Computed values

reaction [Au(C<sub>2</sub>HO<sub>4</sub>)(H<sub>2</sub>O)<sub>3</sub>]²⁺ ⇌ [Au(C<sub>2</sub>O<sub>4</sub>)(H<sub>2</sub>O)<sub>2</sub>]⁺ + H<sub>2</sub>O + H⁺ in aqueous solution, ligand, in any protonation state: oxalate | PBE0-D3(BJ)/SMD//B3LYP-D4 with no outer waters and a literature proton hydration energy (remark: the same calculation in ωB97M-V/SMD missed its lab check; the method's mean absolute error on like measurements is 4.1 log units) | pKa at 25 °C -19.0
the reactant complex of the gas-phase protolysis W(OH)2Cl4 + H2O → W(OH)3Cl3 + HCl, singlet | ωB97X-D3(BJ) | entropy at 298 K and 1 bar relative to the separated reactants -125.1 J/(mol K) | H-O distance (additional bond between the two reactants) 1.55 Å | H-O Mayer bond order (additional bond between the two reactants) 0.20 | total Hirshfeld charge on the first reactant's atoms -0.13 e
the reaction Rh(CO)* → Rh* + CO* on Rh(100) | rev-vdW-DF2 (remark: this method missed its lab check) | activation barrier from the adsorbed reactant 0.23 eV
tantalum disilicide [P6<sub>2</sub>22], Ga substituting for Ta, rich limits set by the pure elements or spontaneous vacancies, ignoring other compounds | optB86b-vdW on r2SCAN geometries (remark: not checked against measurements) | solution energy (Ta-rich, Ga from bulk Ga) 4.07 eV | solution energy (Si-rich, Ga from bulk Ga) 2.71 eV
H_i in a-In-Ti-O (In:Ti = 5:1), Fermi level at the conduction band minimum, against ½H2 | DD-PBE0 (remark: a learned potential made the glass; the activation energy is too high, to judge by measurements on In-Ga-Zn oxides) | standard deviation over samples of the lowest formation energy plus long-range migration barrier (charge +1) 0.06 eV
surface reaction NbF<sub>5</sub>* + Si* ⟶ NbF<sub>4</sub>* + SiF* over Si-terminated NbSi<sub>2</sub>(10-12) with 13.7 nm⁻² of preadsorbed Si, 1.53 nm² cell | RPBE//rev-vdW-DF2 (remark: the layer has a lower arrangement that the search missed; the surface itself rearranges) | energy of the transition state less that on the clean surface, both relative to the gas -0.60 eV
dimerized silicon (100)-(2×1) whose dimers each carry one hydrogen atom and one OH group, the latter always on the same side of the row, reaction O-H* + Si2Cl6 → O-Si(SiCl3)Cl2* + HCl (first ligand exchange; SiCl3 = trichlorosilyl), 1.18 nm² cell | rev-vdW-DF2//r2SCAN+rVV10 (remark: not checked against measurements) | adsorption energy before reaction (negative if bound) -0.63 eV | reaction energy (from the separated reactants to the separated products) -0.64 eV | reaction energy (from the separated reactants to the adsorbed products, before desorption) -0.77 eV | desorption energy of the gaseous product 0.14 eV
hydroxylated monoclinic HfO2(-111), with 2.3 terminal OH and 2.3 bridging OH per nm², band of the symmetric Hf-O stretch of OH bonded to two Hf (mixed with the bend of OH bonded to two Hf; Hf-O stretch of OH bonded to two Hf; 2 modes per cell) at the reacting site after the step O-H* + HfBr4 → O-HfBr3* + HBr, 1.3 nm² cell | r2SCAN+rVV10 (remark: not checked against measurements; the product may have lower forms; less sure, as it couples to atoms that were held) | infrared intensity (per cell, field normal to the surface) 13 km/mol
dissociation of adsorbed Ru(acac)2(CO)<sub>2</sub> into Ru(acac)(CO)<sub>2</sub>* and acac* on ruthenium(0001) bearing an Al precoverage of 13.2 nm⁻², 1.59 nm² cell, acac: acetylacetonate | harmonic transition-state theory on RPBE//rev-vdW-DF2 (remark: the surface itself rearranges; the search may have missed a lower arrangement of the layer; may be too fast, as any rise to the separated fragments isn't counted) | log10 of the forward rate constant in s⁻¹ (200 °C) 3.9 | log10 of the forward rate constant in s⁻¹ (300 °C) 5.5 | log10 of the forward rate constant in s⁻¹ (400 °C) 6.6 | log10 of the reaction probability per collision from the gas (300 °C) -16.7
reaction Pt(CH3)3(Cp)* → Pt(CH3)3* + (Cp)* on Si-terminated PtSi(011) (axes b < a < c) precovered with 2.5 H per nm², 1.58 nm² cell | rev-vdW-DF2 (remark: this method missed its lab check on clean surfaces' barriers; the path may rise further; any barrier to entering the layer is left out; only an estimate, as no saddle converged) | energy of the transition state relative to the gas-phase reactant -0.46 eV
the aqueous half-reaction [WOCl2(OH)2(H2O)]⁻ + H⁺ + e⁻ ⇌ [WCl2(OH)3(H2O)]⁻ | ωB97M-V/SMD//B3LYP-D4 with no outer waters (remark: this method missed its lab check; the method's mean absolute error on like measurements is 0.49 V) | standard reduction potential vs SHE -0.61 V
HZO [Pc], complex of Ti substituting for Hf and Al substituting for Zr, polar orthorhombic phase, Hf and Zr in alternate (001) planes, charge -2, spin 1/2, about C1 symmetry, nucleus: Hf with 7 O at 2.02 to 2.31 Å, 3.78 Å from the atom with the most spin | r2SCAN on HSE06 geometries | net spin on the atom (in its Voronoi cell) 0.003 electrons